Computed values

Hf2Ni2AlBi (I-42d) was studied in r²SCAN, where its zz component of the Bi electric-field-gradient tensor in its principal axis system equals 8.26 ×10²¹ V/m², its η_Q(Bi) equals 0.00, its magnitude of C_Q(Bi) equals 84.3 MHz and its highest pure quadrupole resonance frequency of bismuth equals 14.0 MHz.
Within r²SCAN, Zr₂FeRu (P4/mmm) is found to have an unscreened intraband plasma energy of 3.82 eV, a lowest principal unscreened plasma frequency of 3.31 eV, a lowest volume plasmon energy E_p of 13.02 eV, an opaque-surface solar absorptance α_sol of 43 %, a fraction of daylight transmitted by a 10-nm-thick film of 19 % and a width of the energy range where the principal components of Re ε differ in sign of 0.00 eV.
MnTi₃S₆ (P3̄1c) was studied in r²SCAN, where its plasma energy ħω_p equals 2.22 eV, its RMS Fermi velocity equals 2.75 ×10⁵ m/s, its electrical resistivity times electron MFP equals 28.9 ×10⁻¹⁶ Ω m², its minimum plasma energy ħω_p equals 1.16 eV, its largest principal plasma frequency equals 2.60 eV and its ρλ product along the best axis equals 21.6 ×10⁻¹⁶ Ω m².
MgTaCo₂ (P4/mmm) was studied in r²SCAN, where its interband ε_2 averaged over 800–2500 nm equals 20.
BaNiSn₂ (R3̄m) was studied in r²SCAN, where its number of 5p electrons per barium atom in filled states equals 6.0, its barycentre of the filled part of the Ba 5p band referenced to the Fermi energy equals -13.97 eV, its number of 3d electrons per nickel atom in filled states equals 9.0, its barycentre of the filled part of the Ni 3d band referenced to the Fermi energy equals -1.51 eV, its number of 5s electrons per tin atom in filled states equals 1.6 and its barycentre of the filled part of the Sn 5s band referenced to the Fermi energy equals -7.27 eV.
Within r²SCAN, LiY2AlO (P4/mmm) is found to have an interband ε_2 averaged over 800–2500 nm of 21.
Sc₆C₂O₃N (C2/m) was studied in r²SCAN, where its average Bader charge of Sc equals 1.80 e, its average Bader charge of C equals -2.17 e, its average Bader charge of O equals -1.51 e and its average Bader charge of N equals -1.92 e.
Li₆NiCo(CO₃)₂(PO₄)₂ (Pm) was studied in r²SCAN+U, where its distance between the nearest carbon and oxygen atoms equals 1.28 Å, its distance between the nearest phosphorus and oxygen atoms equals 1.52 Å, its distance between the nearest lithium and oxygen atoms equals 1.88 Å, its distance between the nearest nickel and oxygen atoms equals 2.00 Å and its distance between the nearest cobalt and oxygen atoms equals 2.01 Å.